MACE-MPA-0 (machine-learned potential) gives monoclinic Mg₂Cd₂S₂TeSe (Pm) a bulk modulus of 44 GPa. PBEsol gives monoclinic Sc₅ZrSb₆ (C2/m) a bulk modulus of 77 GPa.